Simulation summary

crystal	space group	case	functional	typical nearest-neighbour Mg–Mg separation [Å]	typical separation of Mg from its nearest Rh neighbour [Å]	typical nearest-neighbour Rh–Rh separation [Å]
Rh	Fm-3m, No. 225	Mg randomly substituted for Rh, N_defects/N_sites = 5.8/100	GGA-PBEsol	3.43	2.66	2.65